Within r2SCAN, TlBi (P21/m) is found to have an electron-phonon resistivity at 300 K of 72.6 μΩ·cm.
Cu4 Pd5 Sm1 (Cmmm) was studied in r2SCAN, where its electron-phonon resistivity at 300 K equals 11.1 μΩ·cm.
Within r2SCAN, MgCu2Ge (I41/amd) is found to have an electron-phonon resistivity at 300 K of 11.0 μΩ·cm.
B4 Ge1 N1 Ti4 (P6₃/mmc) was studied in r2SCAN, where its electron-phonon resistivity at 300 K equals 56.7 μΩ·cm.